Simulation summary

the ALD surface step H2* + O* → OH* + H* on Ru(10-15) with 8.9 nm⁻² of preadsorbed O (1.35 nm² cell) was studied in harmonic transition-state theory on optB88-vdW//rev-vdW-DF2 (remark: the same calculation in rev-vdW-DF2 missed its lab check on clean surfaces' barriers; the layer rearranges into a higher form than its reference, and a lower one may exist; the search may have missed a lower arrangement of the layer), where its log10 of the forward rate constant in site⁻¹ s⁻¹ at 200 °C and unit coverages equals 8.4, its log10 of the forward rate constant in site⁻¹ s⁻¹ at 300 °C and unit coverages equals 9.0, its log10 of the forward rate constant in site⁻¹ s⁻¹ at 400 °C and unit coverages equals 9.5 and its log10 of the reverse rate constant in s⁻¹ at 300 °C, per site at unit coverages equals 2.8.
Within harmonic transition-state theory on r²SCAN+rVV10//rev-vdW-DF2, the reaction Me-amd* + NH3* → HMe-amd* + NH2* on Rh(111) (HMe-amd: N,N'-dimethylacetamidine, Me-amd: N,N'-dimethylacetamidinate) (remark: the same calculation in rev-vdW-DF2 missed its lab check on barriers; the slab's lower magnetic state isn't used) is found to have a log10 of the forward rate constant in site⁻¹ s⁻¹ at 200 °C and unit coverages of 4.5, a log10 of the forward rate constant in site⁻¹ s⁻¹ at 300 °C and unit coverages of 5.5, a log10 of the forward rate constant in site⁻¹ s⁻¹ at 400 °C and unit coverages of 6.2 and a log10 of the reverse rate constant in s⁻¹ at 300 °C, per site at unit coverages of 9.2.
MoO(OH)Br2* + H* -> MoOBr2* + H2O* on Mo (111) was studied in harmonic transition-state theory on rev-vdW-DF2 (remark: this method missed its lab check on barriers; the barrier may be far too high, as the path may not begin at the reactant's lowest pose; only an estimate, as no saddle converged; further bonds break past the saddle), where its log10 of the forward rate constant in site⁻¹ s⁻¹ at 200 °C and unit coverages equals 1.5, its log10 of the forward rate constant in site⁻¹ s⁻¹ at 300 °C and unit coverages equals 3.7, its log10 of the forward rate constant in site⁻¹ s⁻¹ at 400 °C and unit coverages equals 5.2 and its log10 of the reverse rate constant in s⁻¹ at 300 °C, per site at unit coverages equals 10.5.
EtCp + O → cyclo[C(CHCH3)CHCHCHCH] + OH (all species adsorbed on Ir(111)) was studied in harmonic transition-state theory on r²SCAN+rVV10//rev-vdW-DF2 (remark: the same calculation in rev-vdW-DF2 missed its lab check on barriers; the barrier may be too low, as DFT didn't follow the whole path), where its log10 of the forward rate constant in site⁻¹ s⁻¹ at 200 °C and unit coverages equals 2.3, its log10 of the forward rate constant in site⁻¹ s⁻¹ at 300 °C and unit coverages equals 4.2, its log10 of the forward rate constant in site⁻¹ s⁻¹ at 400 °C and unit coverages equals 5.5 and its log10 of the reverse rate constant in s⁻¹ at 300 °C, per site at unit coverages equals 0.8.